Computed values

Ga2In6Te6SeS (space group P1) was studied in LDA (remark: doubtful: it includes the strain energy of another functional's geometry), where its formation energy referenced to the Cm phases of In3GaTe3Se and In3GaTe3S equals 0.265 meV/atom.